Simulation summary

## a-Ti₀.₅₄Hf₀.₄₆O₂
r²SCAN with HSE06's shift results
remark: a learned potential made the glass
calculated optical band gap (Tauc): 4.250 eV
n at 633 nm: 2.271

## a-Si₀.₆₅B₀.₃₅OxNy (N/(N+O) = 0.38)
r²SCAN with HSE06's shift results
remark: a learned potential made the glass
calculated optical band gap (Tauc): 5.396 eV
n at 633 nm: 1.675